First-principles data

At the DFT (r2SCAN) level, orthorhombic Mn2VMg2O8 (space group Pmn2_1, No. 31) shows a magnetic moment of 0.54 μB/atom.